[optB88-vdW] In2SeS [R3m, no. 160]: C33 = 39.67 GPa, C44 = 11.89 GPa